Calculated properties

Calculations on gaseous RuI⁻ (quintet, anion of: ruthenium monoiodide) with ωB97X-D3(BJ) yield a Ru-I distance of 2.678 Å.